In5PAs3Sb (space group R3m)
functional: GFN1-xTB (tight binding)
atomic volume: 28.9 Å³ per atom

orthorhombic YRhAuCu (space group Pmmm, no. 47)
functional: rev-vdW-DF2
average DOS within approximately ±0.2 eV of the Fermi level: 0.133 states/eV per atom

orthorhombic KTlGeCl₅Br (space group Imm2, no. 44)
functional: PET-MAD-S 1.6 (machine-learned potential)
ΔE_f: -1.33 eV atom⁻¹

RbIBr2 (space group R-3m)
functional: HSE06
calculated E_gap: 3.01 eV